First-principles data

Formula  Space group  Case  Theory  Remark  Result
rhombohedral La<sub>2</sub>Rh<sub>3</sub>Hg  R-3m, #166  -  DFT (LDA)  -  density of states within about 0.4 eV of the Fermi level 0.660 states/eV per atom
Sc2SnO2  I4/mmm  (100) surface, 3.6 Å film  DFT (LDA)  -  density of states within about 0.2 eV of the Fermi level 0.809 states/eV per atom
CaZrO<sub>3</sub>  -  (010) thin film, about 10 Å thick (on the ordered crystal's own axes), with Sr for the outermost Ca  DFT-HSE06  -  calculated smallest direct gap 2.171 eV
RuAl2  Fddd  (001) surface, 11.0 Å film  DFT-r2SCAN  -  mean distance to the nearest neighbour 2.559 Å; distance between the film's outermost nuclei 8.927 Å; shortest distance between two atoms 2.506 Å
tetragonal K<sub>5</sub>PdO<sub>2</sub>I  P4/mmm, #123  neutral V<sub>I</sub> defect, 36-atom cell  DFT-r2SCAN  -  mean outward shift of the defect site's first shell of neighbours 0.009 Å; largest shift of a host atom 0.016 Å
(11-20) rhombohedral Ba<sub>2</sub>PtNi surface  R3m, #160  4.3 Å film  optPBE-vdW  -  density of states within about 0.2 eV of the Fermi level 1.216 states/eV per atom; largest spin moment on one atom 0.004 μB
monoclinic InGa<sub>5</sub>AlSb<sub>7</sub>  Cm, #8  neutral V<sub>Ga</sub> defect (site 3 of 5), 42-atom cell  DFT-PBEsol  doubtful: the moment doesn't fit the electron count, so bands are partly filled on this k-mesh  net spin moment of the cell 0.676 μB; largest spin moment on one atom 0.071 μB
trigonal Hf<sub>3</sub>Zr<sub>3</sub>ZnBi<sub>2</sub>  P31m, #157  Si<sub>Bi</sub> defect, 1 in 12  PET-MAD-S 1.6 (machine-learned potential)  -  substitution energy -0.76 eV